Calculated properties

Th₂SbN₂ [I4/mmm] by r²SCAN → density 8.94 g/cm³, cohesive energy 6.55 eV/atom, states at Fermi level 0.18 per eV per atom [measured: density = 9.17 g/cm³ ((Na0.25Bi0.75)2O2Cl type, X-ray density)]
NiK₂O₃ [C2/c] by r2SCAN+U → formation energy -1.20 eV per atom
PtCoO₄ [Fdd2] by r²SCAN → computed band gap 0.00 eV
Cs2Mn4Sb3H [Amm2] by r2SCAN+rVV10 → density 4.80 g/cm³, energy above competing phases 88 meV/atom, cohesive energy 2.91 eV/atom
SnGaEuH [P3m1] by r²SCAN (remark: the magnetic order is undecided) → largest atomic moment 6.74 μB, magnetisation 0.97 T, size of the spin polarisation at Fermi level 100 %, lead of parallel spins over the best other order 3 meV per magnetic atom
Na₃PO₄ [P4̄3m] by HSE → computed least direct gap 5.41 eV
Al₂Be₂Se₅ [P2₁] by r2SCAN+rVV10 → formation energy -0.96 eV per atom
ZrCu₃NaS₄ [P4̄3m] by r²SCAN → net magnetic moment 0.00 μB per atom